Simulation summary

[r2SCAN+U] CaTi2O4-type triiron tetraoxide: m_h* (∥ b) = 5.9 m_0, effective mass of holes in the a direction = 8.5 m_0, hole effective mass along c = 26 m_0
[r²SCAN] CrThO4(IO3)2 (space group P212121, orthorhombic): hole effective mass along c = 7.8 m_0, m_h* (∥ b) = 9.2 m_0, effective mass of holes in the a direction = 9.6 m_0